clean GaN(10-10), ordered monolayer of the amine C6H7N (R-NH2 → RNH2*, R = phenyl), 3.04 molecules per nm², 1 per cell by BEEF-vdW on rev-vdW-DF2 geometries (remark: this kind of calculation missed its lab check; such changes were mostly too negative; protons moved, so the layer isn't quite the equation's product) → work function shift ΔΦ on coating (vacuum-level step, excluding band bending) -0.99 eV
bare Pt(111), ordered monolayer of the alcohol C8H18O (R-OH → RO* + ½ H2, R = octyl), 3.75 molecules per nm², 1 per cell by rev-vdW-DF2 (remark: this kind of calculation missed its lab check; such changes were mostly too negative) → work function difference (coated minus uncoated) -1.11 eV
bare Au(111), ordered monolayer of the sulfonic acid C18H38O3S (R-SO3H → RSO3* + ½ H2, R = octadecyl), 3.43 molecules per nm², 1 per cell by BEEF-vdW on rev-vdW-DF2 geometries (remark: this kind of calculation missed its lab check; such changes were mostly too negative; without the herringbone reconstruction) → work function difference (coated minus uncoated) 0.94 eV
pristine (111) facet of Ni, ordered monolayer of the thiol C12H10S (R-SH → RS* + ½ H2, R = biphenyl-4-yl), 4.81 molecules per nm², 2 per cell by optB88-vdW on rev-vdW-DF2 geometries (remark: this kind of calculation missed its lab check; such changes were mostly too negative; noisy by about 0.05 eV) → work function difference (coated minus uncoated) -1.97 eV
clean AlN(10-10), ordered monolayer of C6H6O (R-OH → RO* + H*, R = phenyl, H* on a surface anion), 2.59 molecules per nm², 2 per cell by r²SCAN+rVV10 on rev-vdW-DF2 geometries (remark: this kind of calculation missed its lab check; such changes were mostly too negative) → work function shift ΔΦ on coating (vacuum-level step, excluding band bending) -0.81 eV
bare Rh(111), ordered monolayer of the alcohol C4H10O (R-OH → RO* + ½ H2, R = butyl), 5.36 molecules per nm², 1 per cell by rev-vdW-DF2 (remark: this kind of calculation missed its lab check; such changes were mostly too negative) → work function difference (coated minus uncoated) -1.64 eV
bare monoclinic HfO2(001), ordered monolayer of the phosphonic acid C7H9O3P (R-PO(OH)2 → RPO3H* + H*, R = benzyl, H* on a surface anion), 3.79 molecules per nm², 2 per cell by r²SCAN+rVV10 on rev-vdW-DF2 geometries (remark: this kind of calculation missed its lab check; such changes were mostly too negative; the surface may rebuild to a lower form; includes a rearrangement of the surface) → work function shift ΔΦ on coating (vacuum-level step, excluding band bending) -1.50 eV
bare Ir(111), ordered monolayer of the phosphonic acid C18H39O3P (R-PO(OH)2 → RPO3H* + ½ H2, R = octadecyl), 3.93 molecules per nm², 1 per cell by optB88-vdW on rev-vdW-DF2 geometries (remark: this kind of calculation missed its lab check; such changes were mostly too negative; noisy by about 0.05 eV) → work function difference (coated minus uncoated) -2.06 eV
hydroxylated wurtzite ZnO(0001), with 5.6 bridging OH per nm², ordered monolayer of the aminosilane C10H17NSi (O-H* + R-SiMe2(NMe2) → O-SiMe2R* + HNMe2, R = phenyl), 2.77 molecules per nm², 2 per cell by BEEF-vdW on rev-vdW-DF2 geometries (remark: this kind of calculation missed its lab check; the polar slab has an unscreened field; such changes were mostly too negative; includes a rearrangement of the surface) → work function shift ΔΦ on coating (vacuum-level step, excluding band bending) 1.22 eV
rutile SnO2, clean (110) surface, ordered monolayer of the phosphonic acid C7H9O3P (R-PO(OH)2 → RPO3H* + H*, R = benzyl, H* on a surface anion), 4.66 molecules per nm², 2 per cell by optB88-vdW on rev-vdW-DF2 geometries (remark: this kind of calculation missed its lab check; sensitive to the slab's thickness; such changes were mostly too negative; not every molecule is bonded to the surface; a proton has passed between the heads, so the equation gives their average form; may be far off, as the layer closes the slab's gap) → work function shift ΔΦ on coating (vacuum-level step, excluding band bending) -1.29 eV
bare hexagonal La2O3(0001), ordered monolayer of the amine C6H7N (R-NH2 → RNH2*, R = phenyl), 3.74 molecules per nm², 2 per cell by BEEF-vdW on rev-vdW-DF2 geometries (remark: this kind of calculation missed its lab check; such changes were mostly too negative) → work function shift ΔΦ on coating (vacuum-level step, excluding band bending) -0.51 eV